DFT results

MACE-MPA-0+D3(BJ) (machine-learned potential) run on orthorhombic Sb2Se3, biaxial ε_∥ = +1%, (100) plane finished: strain energy per atom = 0.994 meV/atom, avg. in-plane stress (+ = tension) = 0.573 GPa
MACE-MPA-0 (machine-learned potential) run on SrCaCd4Sb4 [P-3m1], (0001)-plane biaxial strain: +1%, cell clamped out of plane finished: strain energy per atom = 1.822 meV/atom, avg. in-plane stress (+ = tension) = 0.938 GPa
LDA run on ε-FeSi [P213], -1% biaxial strain in the (111) plane finished: strain energy per atom = 3.581 meV/atom, avg. in-plane stress (+ = tension) = -5.519 GPa
PBEsol run on WSeTe, sheet, +3% biaxial strain in its plane finished: strain energy per atom = 22.50 meV/atom, average in-plane stress (tensile positive) = 3.475 N/m